According to r2SCAN+rVV10, Cs3InP2 (001) in P-1 (Cs-terminated, with Cs and Cs beneath and, on the other side, Cs-terminated, with Cs and P beneath) has a mean surface energy of 0.28 J/m², an empty surface states below conduction bottom of 0.23 eV and a mean tensile surface stress averaged over directions of 0.4 N/m.

According to DFT (r2SCAN), LaPdGa6 (001) in P4/mmm (La-terminated, with Ga beneath and, on the other side, Ga-terminated, with 2 Ga beneath) has a mean surface energy of 1.17 J/m² and a mean tensile surface stress averaged over directions of 0.0 N/m.

At the r2SCAN+rVV10 level, C16H10AgClN2O4 (10-2) in Pc (H-terminated, with H and C beneath and, on the other side, terminated by 2 O, with AgHCl beneath) shows a mean surface energy of 0.23 J/m² and a mean tensile surface stress averaged over directions of 0.1 N/m.

At the DFT (r2SCAN) level, NiCu2Zn (100) in P4/mmm (NiCu-terminated, with CuZn beneath and, on the other side, CuZn-terminated, with NiCu beneath) shows a mean surface energy of 1.92 J/m² and a mean tensile surface stress averaged over directions of 1.6 N/m.